Within r2SCAN+rVV10, the reaction Ru(cymene)(chd) → C16H21Ru* + H* (by C-H scission; Ru(cymene)(chd) = (1,3-cyclohexadiene)(p-cymene)ruthenium) at a full inhibitor layer of butanethiol (bound by BuSH → C4H9S* + ½ H2; 5.7 per nm²), less one molecule per cell, on bare Ru(0001) (1.57 nm² cell) (remark: not checked against measurements; an unconfirmed saddle) is found to have a transition-state energy relative to the separated reactants of 0.44 eV, an activation barrier from the adsorbed state of 1.23 eV and a change in transition-state energy on inhibition, inhibited minus uninhibited, most favourable site on each surface of 2.81 eV.
Within r2SCAN+rVV10, the reaction O-H* + AlMe3 → O-AlMe2* + CH4 (AlMe3 = trimethylaluminium) at a full inhibitor layer of bis(dimethylamino)dimethylsilane (bound by SiMe2(NMe2)2 + H* → SiC4H12N* + C2H7N; 2.1 per nm²) on a-SiO2 (4.1 OH/nm²) (lateral cell area: 1.45 nm²) (remark: not checked against measurements; one patch of a glass that a learned potential made; the slab has a lower form) is found to have a transition-state energy relative to the separated reactants of 0.00 eV, an activation barrier from the adsorbed state of 1.29 eV, a change in transition-state energy on inhibition, inhibited minus uninhibited, most favourable site on each surface of 0.91 eV, a reaction energy from the separated reactants to the adsorbed products of -1.65 eV and an energy of the separated products relative to the separated reactants of -1.73 eV.
Within rev-vdW-DF2//r2SCAN+rVV10, the reaction Ru(tmm)(CO)3 → C7H5O3Ru* + H* (by C-H scission; Ru(tmm)(CO)3 = tricarbonyl(trimethylenemethane)ruthenium) at a full inhibitor layer of acetic acid (bound by AcOH → C2H3O2* + ½ H2; 7.4 per nm²), less one molecule per cell, on bare W(110) (1.48 nm² cell) (remark: not checked against measurements; a lower path may exist) is found to have a transition-state energy relative to the separated reactants of 2.99 eV, an activation barrier from the adsorbed state of 3.25 eV and a change in transition-state energy on inhibition, inhibited minus uninhibited, most favourable site on each surface of 7.99 eV.
Within optB88-vdW//r2SCAN+rVV10, the reaction [C5H7O2]* + Mo(MeCp)(CO)2(NO) → [C5H7O2]Mo(MeCp)(CO)(NO)* + CO (Mo(MeCp)(CO)2(NO) = dicarbonyl(methylcyclopentadienyl)(nitrosyl)molybdenum) at a full inhibitor layer of acetylacetone (enol) (bound by Hacac + OH* → C5H7O2* + H2O; 3.6 per nm²) on a-Al2O3 (7.2 OH/nm²) (lateral cell area: 1.11 nm²) (remark: not checked against measurements; an unconfirmed saddle; one patch of a glass that a learned potential made; the slab has a lower form) is found to have a transition-state energy relative to the separated reactants of 0.75 eV and an activation barrier from the adsorbed state of 1.53 eV.
Within r2SCAN+rVV10, the reaction Mo(PhEt)2 → C16H19Mo* + H* (by C-H scission; Mo(PhEt)2 = bis(ethylbenzene)molybdenum) at a full inhibitor layer of pyridine (bound by pyridine → C5H4N* + ½ H2; 4.6 per nm²), less one molecule per cell, on clean molybdenum (110) surface (lateral cell area: 1.54 nm²) (remark: not checked against measurements; a spectator ligand has slipped on or left its metal; a structure isn't fully relaxed) is found to have a transition-state energy relative to the separated reactants of 1.19 eV, a change in transition-state energy on inhibition, inhibited minus uninhibited, most favourable site on each surface of 4.71 eV and a reaction energy from the separated reactants to the adsorbed products of -0.12 eV.
Within rev-vdW-DF2//r2SCAN+rVV10, the reaction RuO4 → RuO3* + O* at a full inhibitor layer of pyridine (bound by pyridine → C5H4N* + ½ H2; 4.7 per nm²), less one molecule per cell, on clean copper (111) surface (lateral cell area: 1.48 nm²) (remark: not checked against measurements) is found to have a transition-state energy relative to the separated reactants of -2.20 eV, an activation barrier from the adsorbed state of 0.48 eV, a change in transition-state energy on inhibition, inhibited minus uninhibited, most favourable site on each surface of -0.40 eV and a reaction energy from the separated reactants to the adsorbed products of -2.34 eV.
Within rev-vdW-DF2//r2SCAN+rVV10, the reaction Mo(CO)6 → Mo(CO)5* + CO at a full inhibitor layer of 1,2,4-triazole (bound by triazole + NH2* → C2H2N3* + NH3; 3.4 per nm²), less one molecule per cell, on amorphous Si3N4 with 4.3 NH2 and 4.3 NH per nm² (1.16 nm² cell) (remark: not checked against measurements; its edge-sharing tetrahedra may be unusually reactive; one patch of a glass that a learned potential made; the slab has a lower form) is found to have a transition-state energy relative to the separated reactants of 1.05 eV, an activation barrier from the adsorbed state of 1.65 eV, a change in transition-state energy on inhibition, inhibited minus uninhibited, most favourable site on each surface of 0.38 eV, a reaction energy from the separated reactants to the adsorbed products of 0.40 eV and an energy of the separated products relative to the separated reactants of 0.49 eV.
Within rev-vdW-DF2//r2SCAN+rVV10, the reaction Mo(NMe2)4 → C8H23MoN4* + H* (by C-H scission, on the surface's metal atoms; Mo(NMe2)4 = tetrakis(dimethylamido)molybdenum) at a full inhibitor layer of butanethiol (bound by BuSH → C4H9S* + ½ H2; 5.6 per nm²) on TiN(100) (clean surface) (lateral cell area: 1.78 nm²) (remark: not checked against measurements; from a constrained structure, not a true saddle; its electronic state is in doubt; the reference layer relaxed to a lower form) is found to have a transition-state energy relative to the separated reactants of 6.01 eV, an activation barrier from the adsorbed state of 6.57 eV and a change in transition-state energy on inhibition, inhibited minus uninhibited, most favourable site on each surface of 8.45 eV.
Within rev-vdW-DF2//r2SCAN+rVV10, the reaction O-[C3H9Si]* + MoCl5 → O-MoCl4* + [C3H9Si]Cl at a full inhibitor layer of (dimethylamino)trimethylsilane (bound by SiMe3(NMe2) + H* → SiC3H9* + C2H7N; 2.5 per nm²), less one molecule per cell, on a-HfO2 (6.7 OH/nm²) (lateral cell area: 1.19 nm²) (remark: not checked against measurements; one patch of a glass that a learned potential made; other bonds change too) is found to have a transition-state energy relative to the separated reactants of 0.35 eV, an activation barrier from the adsorbed state of 2.17 eV, a reaction energy from the separated reactants to the adsorbed products of -1.86 eV and an energy of the separated products relative to the separated reactants of -1.24 eV.